Zn$_2$SiS$_4$ [Pmn2$_1$] by the Wannier-Mott model (on r2SCAN's masses and permittivity) → exciton binding energy E$_b$ (Wannier–Mott model) 0.112 eV, exciton Bohr radius (Wannier-Mott model) 12.5 angstrom